Simulation summary

## Mn4CuGaC2 in P-6m2
GGA-PBEsol results
net magnetic moment μ: 1.0 μB/atom

## Co4LiGaGe2 in P4/mmm
vdW-DF3-opt2 results
DOS within ~0.2 eV of EF: 0.647 states/eV per atom

## SnTe2 (tin ditelluride) in P6_3mc
RPA@r2SCAN results
E_form: -0.1 eV/atom

## α-quartz GeO2 in P3121, -2% uniaxial strain along [0001]
DFT-LDA results
theoretical band gap: 3.5 eV
measured: unstrained GeO2 (hexagonal, quartz type, P3121): band gap 6.6 eV